Simulation summary

formula	symmetry	system	theory	remark	isotropic hyperfine constant a(²⁹Si) [MHz]	A_dip(²⁹Si) (A∥ = A_iso + 2A_dip) [MHz]
diamond cubic Si	Fd-3m	Bi on Si's site next to interstitial N, charge +1, spin 1/2, about Cs symmetry, nucleus: Si with 4 Si at 2.34 to 2.36 Å, 5.73 Å from the atom with the most spin, mean of 2 alike	hybrid DFT (HSE06)	sensitive to the k-mesh; the isotropic part lacks core polarization	-9.04	-1.09
4H-SiC	-	Cl_C–Ti_Si center, 4H polytype, charge +1, spin 1, on the quasi-cubic site of C and the quasi-cubic site of Si, about Cs symmetry, nucleus: Si with 4 C at 1.87 to 1.90 Å, 4.8 Å from the atom with the most spin, mean of 2 alike	DD-PBE0 on HSE06 geometries	the ground state is unsure; the isotropic part lacks core polarization	-15.4	-0.77